r2SCAN predicts that an ordinary Al–O bond near the interface between the Al₂O₃ film and the Ge(001) surface (0.9 Å into the amorphous Al2O3 from interface 1, the upper (001) face of Ge against Al2O3, total charge 0, reaction: Al-O + H2O → Al-OH + H-O) (remark: one path at one site in one model; an end point may not be fully relaxed; more than one step, with one saddle converged; the path dips below its start; not checked against measurements) has a forward barrier of 0.54 eV.
PBEsol predicts that the step running along the [010] direction on the (100) facet of Pt (platinum) (Fm3̄m) (vicinal model: unreconstructed (701), single-height steps, terrace width = 13.7 Å) (remark: rough, as it depends on the slab's thickness; such dipoles came out smaller than the few measured ones) has a step dipole moment per period (positive if it lowers the work function) of 0.142 D.
HSE06 gives a V_O + NH complex near the a-SiO₂/a-InGaZnO₄ interface (0.7 Å into the a-InGaZnO₄ from interface 2) (remark: one site in one model; this method missed its lab check) a transition level above valence band of amorphous InGaZnO4 (+2/0) of 1.48 eV.
DD-PBE0 on HSE06 geometries predicts that a complex of a substitutional Sc impurity at the Hf site and a substitutional Si impurity at the Hf site in monoclinic hafnium oxide (charge 0, spin 1/2, about C1 symmetry, nucleus: Sc with 6 O at 2.05 to 2.27 Å, part of the defect, 3.04 Å from the atom with the most spin) (remark: not checked against measurements; a lower, rearranged state exists) has a quadrupole coupling eQVzz/h of ⁴⁵Sc of -33.9 MHz.
rev-vdW-DF2 predicts that the transition state for diffusion of P into the Si-terminated tetragonal WSi₂(112) surface (1.2 P atoms per nm², between the lowest-energy site up to 2.15 Å below the surface and the lowest-energy site 2.15–4.3 Å below it) (remark: rough, as the saddle is mainly a motion of other atoms; the saddle leads to a state with a displaced host atom) has a vibrational frequency of P in the fixed host (lower of two modes across the path) of 322 cm⁻¹ and a vibrational frequency of P in the fixed host (higher of two modes across the path) of 560 cm⁻¹.
r²SCAN ΔSCF predicts that a complex of a substitutional B impurity at the Si site and a substitutional C impurity at the N site in Si₂N₂O (disilicon dinitride oxide) (Cmc2₁) (charge 0, atom: B with 1 O at 1.51 Å, 2 N at 1.56 to 1.57 Å and 1 C at 1.62 Å, part of the defect) (remark: such values missed their lab check, which had only other elements) has a core-level B 1s binding-energy shift (relative to B on Si's site at charge -1) of 0.12 eV, an initial-state part of the B 1s shift (relative to B on Si's site at charge -1) of 0.30 eV and a final-state (screening) part of the B 1s shift (relative to B on Si's site at charge -1) of -0.18 eV.
transition-state theory on r²SCAN+rVV10 gives the etch step (*N)2(*NH)SiF + HF(g) → (*N)2SiF2···*NH2 (HF adding across the Si-N back bond (to *NH); biaxially strained by +2%) on (0001)-oriented β-Si₃N₄ covered by NH₂ and NH species at respective areal densities of 6.0 and 6.0 per nm² (simulation cell of 1.56 nm²) (remark: this method missed its lab check on barriers; a higher saddle may lie on the way) a log10 of the rate constant of crossing the barrier in s⁻¹ (from the adsorbed state, 25 °C) of -10.3, a log10 of the rate constant of crossing the barrier in s⁻¹ (from the adsorbed state, 250 °C) of -0.6 and a log10 of the rate constant of crossing the barrier in s⁻¹ (from the adsorbed state, 600 °C) of 4.6.
HSE06 predicts that a substitutional Pd impurity at the Ti site in rutile titanium dioxide (charge -2, spin 1, about D2h symmetry, nucleus: Ti with 6 O at 1.86 to 2.03 Å, 3.53 Å from the atom with the most spin, mean of 4 alike) (remark: hardly checked against measurements for such a metal; much of the isotropic part may be the PAW potential's error; the orbital term is left out, and may be large) has a principal ⁴⁷Ti hyperfine value (smallest in size) of 0.08 MHz, a principal ⁴⁷Ti hyperfine value (middle in size) of 0.32 MHz, a principal ⁴⁷Ti hyperfine value (largest in size) of 0.95 MHz and a core-polarization part of the isotropic ⁴⁷Ti hyperfine coupling of 0.63 MHz.
PBEsol on HSE06 geometries predicts that a complex of a substitutional Al impurity at the Si site and the F interstitial in 4H-silicon carbide (P6₃mc) (4H polytype, charge -1, spin 1/2, on the hexagonal site of Si, about C1 symmetry, nucleus: Si with 1 F at 1.83 Å and 4 C at 1.90 to 1.93 Å, 1.9 Å from the atom with the most spin) (remark: this charge is never the stable one) has a net spin on the atom (in its Voronoi cell) of -0.004 electrons.
r²SCAN on HSE06 geometries predicts that a substitutional Co impurity at the Ti site in antiferrodistortive strontium titanate (charge +1, spin 1, about C1 symmetry, nucleus: O with 1 Co at 1.86 Å, 1 Ti at 2.11 Å and 3 Sr at 2.65 to 2.75 Å, 1.86 Å from the atom with the most spin) (remark: a lower, rearranged state exists; some of the distortion may be the host's own) has a quadrupole coupling eQVzz/h of ¹⁷O of -9.21 MHz and a net spin on the atom (in its Voronoi cell) of -0.043 electrons.
LDA predicts that a bilayer of boron phosphide on MoSSe (S-Mo-Se from the bottom) sliding from AbA Bc to AbA Ca stacking (stacking written from the bottom layer up, anion sites capitalized, lattice mismatch fully accommodated by strain) (remark: not checked against measurements; the LDA lacks long-range dispersion) has an interlayer binding energy (in AbA Bc stacking) of 14.04 meV/Å².
r²SCAN ΔSCF on HSE06 geometries predicts that a Zr atom (bonded to 6 O at 2.07 to 2.29 Å; 2.1 Å from the defect's centre; 4.8 Å into the amorphous ZrO2 from the other interface) at an O vacancy (charge 0; 5.5 Å into the amorphous ZrO2 from the interface) in a stack of amorphous Al₂O₃ capped with amorphous ZrO₂ (remark: atoms' shifts narrowly missed their lab check; one small model of the interface) has a core-level Zr 3d binding-energy shift (relative to the same atom without the defect) of -1.10 eV.